First-principles data

c-elemental silicon, interstitial Nb atom, charge 0, spin 1/2, about C3v symmetry, nucleus: Si with 4 Si at 2.35 to 2.48 Å and 1 Nb at 2.74 Å, 2.74 Å from the atom with the most spin, mean of 3 alike by HSE (remark: sensitive to the k-mesh; the isotropic part lacks core polarization) => smallest-magnitude principal value of the ²⁹Si hyperfine tensor 1.28 MHz, ²⁹Si hyperfine parameter A$_2$ (principal values ordered by magnitude) 1.70 MHz, largest-magnitude principal value of the ²⁹Si hyperfine tensor -27.0 MHz